A C atom (bonded to 3 H and N; one of 8 alike) of intact adsorbed Zr(NMe2)4 on Ir(111) surface with a 1/4 ML (2×2) oxygen overlayer in fcc hollow sites (coverage 0.98 per nm²) was studied in PBEsol ΔSCF on r2SCAN+rVV10 geometries (remark: its lab check passed, but had no case like this), where its C 1s binding energy (referenced to the Fermi level, calibrated to one measured line) equals 284.41 eV. Within LAK on r2SCAN geometries, a Zn atom (neighbours O at 1.95, 1.95, 1.99 and 2.03 Å; nearest metal Ga at 2.93 Å; 2.83 Å from the defect) at interstitial H (charge 0; as H on metal; nearest metals Zn at 1.8 Å, Zn at 1.9 Å, Zn at 2.8 Å, Zn at 3.1 Å and Ga at 3.3 Å) in amorphous Ga-Zn-O with Ga:Zn = 2:1 (remark: a learned potential made the glass; the isotropic part lacks core polarization; this form is never the stable one in HSE06) is found to have a zinc-67 isotropic hyperfine constant of -3.8 MHz, a smallest-magnitude ⁶⁷Zn A-tensor principal component of -3.5 MHz, a ⁶⁷Zn hyperfine coupling Ayy (intermediate-magnitude principal value) of -3.7 MHz and a ⁶⁷Zn hyperfine tensor eigenvalue of greatest magnitude of -4.1 MHz. an m-ZrO2 (011) slab in vacuum (P21/c, 8 cation layers) (2×1 cell, bare) was studied in PBEsol on r2SCAN+rVV10 geometries (remark: not checked against measurements), where its surface energy per unit area (mean of both faces) equals 1.49 J/m², its E_rel (reference: bulk monoclinic P21/c) equals 441.0 meV per cation and its absolute vacuum-level difference between the two surfaces equals 0.00 eV. Within B2GP-PLYP-D3(BJ)//ωB97X-D3(BJ), Br⁻ production by DEA to gas-phase CCl3Br with CCl3 as the neutral fragment (remark: not checked against measurements) is found to have a thermodynamic energy threshold E_thr at 0 K of -1.05 eV. Within binary-encounter-Bethe (BEB) theory on Hartree-Fock orbitals with an ωB97M-V threshold, gaseous Mo(NtBu)2H2 (name: bis(tert-butylimido)dihydridomolybdenum) (remark: not checked against measurements; Hartree-Fock's electronic state may differ from DFT's) is found to have an electron-impact total ionization cross section (TICS) at 70 eV of 29.4 Å², an electron-impact total ionization cross section (TICS) at 100 eV of 28.8 Å², an electron-impact total ionization cross section (TICS) at 200 eV of 23.0 Å², an electron-impact total ionization cross section (TICS) at 500 eV of 13.6 Å² and an electron-impact total ionization cross section (TICS) at 1000 eV of 8.24 Å². Within r2SCAN+rVV10, a C atom (bonded to O, and to O and Ga of the surface) of intact adsorbed CO on clean amorphous InGaZnO4 (coverage 0.86 per nm²) (remark: one small patch, and a learned potential made the glass; a bond of the surface opens) is found to have a d_C-O of 1.20 Å, a carbon–oxygen bond distance to the surface of 1.34 Å, a carbon–gallium bond distance to the surface of 2.03 Å and a height above the topmost non-hydrogen atom of the adsorbate-free surface of 0.1 Å. The reaction O-AlMe2* + OH → O-AlMe(OH)* + Me (ligand's substitution by a radical; following O-H* + AlMe3 → O-AlMe2* + CH4; the grafted Al is bonded to one O and one OH of the surface) on α-cristobalite SiO2(101) with 4.9 single silanols per nm² (1.63 nm² cell) was studied in RPBE//r2SCAN+rVV10 (remark: not checked against measurements; an electron probably moves on adsorption; the surface has already gained unpaired spins), where its forward barrier from the adsorbed state equals 0.09 eV. CH2CCH2/Ru(0001) was studied in RPBE//rev-vdW-DF2 (remark: the same calculation in rev-vdW-DF2 missed its lab check on binding energies), where its harmonic ΔG_ads at 200 °C, 10 Pa equals -0.18 eV, its harmonic ΔG_ads at 300 °C, 10 Pa equals 0.09 eV and its harmonic ΔG_ads at 400 °C, 10 Pa equals 0.35 eV. An In atom (bonded to 5 O at 2.02 to 2.25 Å) in amorphous multicomponent oxide with In, Ga and Zn cations in a mole ratio of 4:1:1 (defect-free, quenched sample 2) was studied in r2SCAN with semicore states (remark: such values missed their lab check, which had only other elements; a learned potential made the glass), where its ¹¹⁵In quadrupolar coupling constant C_Q equals -216 MHz. a Si dangling bond with threefold C back-bonding near the nitrided SiO2/4H-SiC interfaces on the polar c-plane faces (0.7 Å into the 4H-SiC from interface 1, the Si face, (0001), of 4H-SiC against nitrided SiO2, total charge 0, reaction: Si• + HF → Si-F + H) was studied in DFT (r2SCAN) (remark: one path at one site in one model; the reactants have a lower arrangement; the products have a lower arrangement; only H's modes are counted; not checked against measurements), where its ZPE(TS) − ZPE(initial state), H isotope equals -0.180 eV, its zero-point energy of the transition state minus that of the reactant state, with deuterium equals -0.128 eV, its zero-point correction to the reverse barrier with hydrogen equals 0.004 eV, its ΔZPE‡_rev (D) equals 0.003 eV, its zero-point energy contribution to ΔE of reaction, with hydrogen equals -0.184 eV and its zero-point energy contribution to ΔE of reaction, with deuterium equals -0.130 eV. The band of the Si-N stretch of NH2 bonded to Si (mixed with the motion of the slab's own bonds; 2 modes per cell) at the reacting site before the step N-H* + HfCp(NMe2)3 → N-Hf(C5H5)(NMe2)2* + HNMe2 on β-Si3N4(0001) covered with NH2 (6.0 nm⁻²) and NH (6.0 nm⁻²) (1.5 nm² cell) was studied in r2SCAN+rVV10 (remark: such values missed their lab check in r2SCAN+rVV10), where its ν̃_harm of the band's lowest-wavenumber component equals 833 1/cm, its harmonic wavenumber of the highest mode in the band equals 841 1/cm, its harmonic wavenumber ν̃ probed by a surface-normal electric field equals 841 1/cm and its harmonic vibrational wavenumber for polarisation in the surface plane equals 835 1/cm. the gas-phase dissociative ionization e⁻ + ZnMe(CH2SiMe3) → Zn(CH2SiMe3)⁺ + CH3 + 2 e⁻ was studied in r2SCAN-D4//ωB97X-D3(BJ) (remark: not checked against measurements), where its thermodynamic energy threshold E_thr at 0 K equals 9.87 eV.